DFT results

monoclinic ZnNi4Mn2Ge [C2/m], under uniaxial strain of -2.4% in the [001] direction by GGA-PBEsol => DOS within ~0.2 eV of E_F 0.450 states/eV per atom, near-E_F spin polarization 6.66 %, maximum site-projected spin moment 3.199 μB, energy difference ΔE with respect to the unstrained lattice 2.369 meV per atom, σ_uniaxial (tensile > 0) -2.696 GPa
Se [Pmma], -0.75% biaxial strain in the (010) plane by DFT-LDA => DOS within ~0.2 eV of E_F 0.485 states/eV per atom
tetragonal Rh2LaAs2 [P4/nmm] by vdW-DF => DOS within ~0.2 eV of E_F 0.811 states/eV per atom
orthorhombic AuTe2I [Pmma] by GGA-PBE (remark: doubtful) => DOS within ~0.2 eV of E_F 0.150 states/eV per atom
TaNbC2 [R-3m], +2% uniaxial strain along [11-20] by GGA-PBE => DOS within ~0.2 eV of E_F 0.344 states/eV per atom, average electron speed at the Fermi level 7.400 10⁵ m/s, energy difference ΔE with respect to the unstrained lattice 7.010 meV per atom, σ_uniaxial (tensile > 0) 9.764 GPa
trigonal ZnHgOSe [P3m1] by MS2 => DOS within ~0.2 eV of E_F 0.303 states/eV per atom, average electron speed at the Fermi level 2.873 10⁵ m/s
hexagonal TaFeS4 [P-6m2], +1.5% (0001) biaxial strain by rev-vdW-DF2 => DOS within ~0.2 eV of E_F 0.674 states/eV per atom, near-E_F spin polarization -16.35 %, maximum site-projected spin moment 1.509 μB, energy difference ΔE with respect to the unstrained lattice 4.939 meV per atom, half-trace of the in-plane stress tensor (compression negative) 3.019 GPa
tetragonal Si2CGe [P-4m2], -2% (001) biaxial strain by DFT-LDA => DOS within ~0.2 eV of E_F 0.234 states/eV per atom, energy difference ΔE with respect to the unstrained lattice 8.042 meV per atom, half-trace of the in-plane stress tensor (compression negative) -3.836 GPa
Ca2O [R-3m] by DFT-LDA => DOS within ~0.2 eV of E_F 0.602 states/eV per atom, average electron speed at the Fermi level 2.341 10⁵ m/s
cubic Rh3Nb [Pm-3m] by GGA-PBE => DOS within ~0.2 eV of E_F 0.601 states/eV per atom, average electron speed at the Fermi level 4.982 10⁵ m/s, VRH shear modulus G 150.4 GPa, VRH-averaged elastic modulus E 376.5 GPa, elastic stiffness constant C11 402.2 GPa, elastic stiffness constant C12 178.2 GPa
monoclinic SnCuAg2 [P21/m], under uniaxial strain of +0.5% in the [001] direction by LDA (VWN) => DOS within ~0.2 eV of E_F 0.250 states/eV per atom
gamma-Nb4N3 [I4/mmm], +0.75% (110) biaxial strain by PW91 => DOS within ~0.2 eV of E_F 0.416 states/eV per atom
cubic AlHfCaSrO6 [F-43m] by rVV10 => DOS within ~0.2 eV of E_F 0.454 states/eV per atom
trigonal WTaS2Se2 [P3m1] by DFT-LDA => DOS within ~0.2 eV of E_F 0.436 states/eV per atom
Ir [Fd-3m] by GGA-PBE => DOS within ~0.2 eV of E_F 1.794 states/eV per atom
Ni3ZnN [Pm-3m] by GGA-PBEsol => DOS within ~0.2 eV of E_F 0.680 states/eV per atom